Calculated properties

Within a symmetry test for piezoelectricity, monoclinic ZnNa2GeS4 in C2/c, No. 15 is found to have a highest thin-film figure of merit for energy harvesting (e31,f²/ε) of 0.0 GPa, a d_h of 0.0 pC/N, a max. piezoelectric shear coefficient d_shear of 0.0 pC/N and a maximum thickness-shear electromechanical coupling coefficient k² of 0.0 %.
Within a symmetry test for piezoelectricity, tetragonal ZrO2 is found to have a highest thin-film figure of merit for energy harvesting (e31,f²/ε) of 0.0 GPa, a d_h of 0.0 pC/N, a max. piezoelectric shear coefficient d_shear of 0.0 pC/N and a maximum thickness-shear electromechanical coupling coefficient k² of 0.0 %.
orthorhombic NaAlF4 (sodium aluminum fluoride) in Cmcm, No. 63 was studied in a symmetry test for piezoelectricity, where its highest thin-film figure of merit for energy harvesting (e31,f²/ε) equals 0.0 GPa, its d_h equals 0.0 pC/N, its max. piezoelectric shear coefficient d_shear equals 0.0 pC/N and its maximum thickness-shear electromechanical coupling coefficient k² equals 0.0 %.
Within a symmetry test for piezoelectricity, monoclinic Ti3K5O6F5 in P21/m, No. 11 is found to have a highest thin-film figure of merit for energy harvesting (e31,f²/ε) of 0.0 GPa, a d_h of 0.0 pC/N, a max. piezoelectric shear coefficient d_shear of 0.0 pC/N and a maximum thickness-shear electromechanical coupling coefficient k² of 0.0 %.
Within a symmetry test for piezoelectricity, orthorhombic RbLiCl2 (rubidium lithium chloride) in Cmcm, No. 63 is found to have a highest thin-film figure of merit for energy harvesting (e31,f²/ε) of 0.0 GPa, a d_h of 0.0 pC/N, a max. piezoelectric shear coefficient d_shear of 0.0 pC/N and a maximum thickness-shear electromechanical coupling coefficient k² of 0.0 %.
Within a symmetry test for piezoelectricity, hexagonal SrLiIBr2 in P63/mmc, No. 194 is found to have a highest thin-film figure of merit for energy harvesting (e31,f²/ε) of 0.0 GPa, a d_h of 0.0 pC/N, a max. piezoelectric shear coefficient d_shear of 0.0 pC/N and a maximum thickness-shear electromechanical coupling coefficient k² of 0.0 %.
Within a symmetry test for piezoelectricity, monoclinic AlNa2BS4 in C2/c, No. 15 is found to have a highest thin-film figure of merit for energy harvesting (e31,f²/ε) of 0.0 GPa, a d_h of 0.0 pC/N, a max. piezoelectric shear coefficient d_shear of 0.0 pC/N and a maximum thickness-shear electromechanical coupling coefficient k² of 0.0 %.
Within a symmetry test for piezoelectricity, trigonal Li3H2F in P-3m1, No. 164 is found to have a highest thin-film figure of merit for energy harvesting (e31,f²/ε) of 0.0 GPa, a d_h of 0.0 pC/N, a max. piezoelectric shear coefficient d_shear of 0.0 pC/N and a maximum thickness-shear electromechanical coupling coefficient k² of 0.0 %.
α-TaO5P was studied in a symmetry test for piezoelectricity, where its highest thin-film figure of merit for energy harvesting (e31,f²/ε) equals 0.0 GPa, its d_h equals 0.0 pC/N, its max. piezoelectric shear coefficient d_shear equals 0.0 pC/N and its maximum thickness-shear electromechanical coupling coefficient k² equals 0.0 %.
Within DFT-PBEsol, NaSrBr3 in P63mc is found to have a highest thin-film figure of merit for energy harvesting (e31,f²/ε) of 0.3 GPa.
Within a symmetry test for piezoelectricity, orthorhombic KHoTi2O6 (potassium holmium titanium oxide) in Cmmm, No. 65 is found to have a highest thin-film figure of merit for energy harvesting (e31,f²/ε) of 0.0 GPa, a d_h of 0.0 pC/N, a max. piezoelectric shear coefficient d_shear of 0.0 pC/N and a maximum thickness-shear electromechanical coupling coefficient k² of 0.0 %.
Na2ZrTeO6 in R-3 was studied in a symmetry test for piezoelectricity, where its highest thin-film figure of merit for energy harvesting (e31,f²/ε) equals 0.0 GPa, its d_h equals 0.0 pC/N, its max. piezoelectric shear coefficient d_shear equals 0.0 pC/N and its maximum thickness-shear electromechanical coupling coefficient k² equals 0.0 %.
Within a symmetry test for piezoelectricity, rhombohedral Na3CoH6 (sodium cobalt hydride) in R-3, No. 148 is found to have a highest thin-film figure of merit for energy harvesting (e31,f²/ε) of 0.0 GPa, a d_h of 0.0 pC/N, a max. piezoelectric shear coefficient d_shear of 0.0 pC/N and a maximum thickness-shear electromechanical coupling coefficient k² of 0.0 %.
Within a symmetry test for piezoelectricity, monoclinic NaLi3Zn2Cl8 (sodium lithium zinc chloride) in P21/m, No. 11 is found to have a highest thin-film figure of merit for energy harvesting (e31,f²/ε) of 0.0 GPa, a d_h of 0.0 pC/N, a max. piezoelectric shear coefficient d_shear of 0.0 pC/N and a maximum thickness-shear electromechanical coupling coefficient k² of 0.0 %.
Within a symmetry test for piezoelectricity, rhombohedral ScNa2IO6 in R-3, No. 148 is found to have a highest thin-film figure of merit for energy harvesting (e31,f²/ε) of 0.0 GPa, a d_h of 0.0 pC/N, a max. piezoelectric shear coefficient d_shear of 0.0 pC/N and a maximum thickness-shear electromechanical coupling coefficient k² of 0.0 %.